DFT results

* Bi4La3Li3 [I-43d, #220]: r²SCAN+rVV10 magnetic moment per atom 0.00 Bohr magnetons per atom
* AgF5Rb [P21, #4]: r²SCAN+rVV10 magnetic moment per atom 0.00 Bohr magnetons per atom
* RhPd3Pt2Si3 [Amm2]: PBE magnetic moment per atom 0.00 Bohr magnetons per atom
* GdHSe [P-6m2, #187]: PBE magnetic moment per atom 0.00 Bohr magnetons per atom
* (CNCl)(CCl4) [P21/m]: r2SCAN magnetic moment per atom 0.00 Bohr magnetons per atom
* AuHo6Ir2 [P-6, #174]: r2SCAN (remark: 4f moments left out) magnetic moment per atom 0.00 Bohr magnetons per atom
* Br3Mo [R-3, #148]: r2SCAN magnetic moment per atom 0.00 Bohr magnetons per atom
* SiH2F2·H2O [Cc, #9]: r²SCAN+D4 magnetic moment per atom 0.00 Bohr magnetons per atom
* CaLuO4Sc [Pmc21, #26]: r2SCAN magnetic moment per atom 0.00 Bohr magnetons per atom
* C2GdMo [Pnma, #62]: LDA magnetic moment per atom 0.00 Bohr magnetons per atom
* CsLiMnSe2 [I-4m2, #119]: r²SCAN+rVV10 magnetic moment per atom 0.00 Bohr magnetons per atom
* MnNiP [P-62m, #189]: r2SCAN magnetic moment per atom 0.00 Bohr magnetons per atom
* O3SrTe [R3c, #161]: r²SCAN+rVV10 magnetic moment per atom 0.00 Bohr magnetons per atom
* HgK2S2 [I4/mmm, #139]: r2SCAN magnetic moment per atom 0.00 Bohr magnetons per atom
* BaGeCl6 [P63/m]: r²SCAN+rVV10 magnetic moment per atom 0.00 Bohr magnetons per atom
* AgCd2Mg2Pd3 [P4/mmm, #123]: r2SCAN magnetic moment per atom 0.00 Bohr magnetons per atom